First-principles data

GaCoB$_2$O$_6$ (space group R-3) (non-spin-polarized) was studied in r2SCAN, where its calculated band gap E$_g$ equals 2.15 eV.

Hf3TiP4 (space group P-6m2) (P-6m2 order with 50% unlike pairs) was studied in PET-OMAD-S (machine-learned potential), where its shear sound speed (polycrystalline) equals 3.050 km/s and its Debye temperature from elastic wave velocities equals 393.5 K.

lithium lutetium chloride (LiLuCl$_4$) (space group I4$_1$/a) was studied in PBEsol (remark: doubtful), where its hole effective mass m$_h$* harmonically averaged over directions equals 1.825 m_0.

Within HSE06+D3(BJ), C12H8N2Te4 (space group P-1) is found to have a mean atomic volume of 12.5 Å³ per atom.

Within r2SCAN, BaCaGeS4 (space group P21/m) (-1% uniaxial strain along [100]) is found to have a hole effective mass m$_h$* harmonically averaged over directions of 0.793 m_0, an E$_{strain}$ of 0.478 meV per atom and a longitudinal stress in uniaxial tension (+) or compression (−) of -0.530 GPa.

Within LDA, Ag$_2$BaC$_2$O$_6$ (space group P-3) (constrained to the PbAg$_2$C$_2$O$_6$ lattice) (remark: doubtful) is found to have a hole effective mass m$_h$* harmonically averaged over directions of 2.496 m_0.

Within MEAM (force field), Mn$_{14}$FeCo intermetallic (space group P4/mmm) is found to have an elastic constant C$_{44}$ of 63.13 GPa, a Poisson's ratio ν$_H$ in the Hill approximation of 0.366, a longitudinal sound velocity v$_l$ (polycrystalline) of 5.155 km/s, a shear sound speed (polycrystalline) of 2.372 km/s and a Debye temperature from elastic wave velocities of 344.6 K.

Within PBEsol, SrPb2N2 (space group P-3m1) (on the lattice of SrCa2N2) is found to have an elastic constant C$_{11}$ of 108.7 GPa, an elastic constant C$_{12}$ of 62.21 GPa, an elastic constant C$_{13}$ of 121.2 GPa, an elastic constant C$_{33}$ of 103.8 GPa and an elastic constant C$_{44}$ of 46.18 GPa.